bare Cu(111) surface, reaction HfCp(NMe2)3 → Hf(C5H5)(NMe2)2* + NMe2* (HfCp(NMe2)3 = (cyclopentadienyl)tris(dimethylamido)hafnium) at a full inhibitor layer of butanoic acid (bound by nPrCOOH → C4H7O2* + ½ H2; 6.1 per nm²), less one molecule per cell,, 1.48 nm² supercell / r2SCAN+rVV10 (remark: a surface atom is drawn up, over an unknown barrier; an unconfirmed saddle) / partial charge of the reacting Cu atom at the transition state from Bader analysis 0.63 e / partial charge of the reacting Hf atom at the transition state from Bader analysis 2.23 e / partial charge of the reacting N atom at the transition state from Bader analysis -1.16 e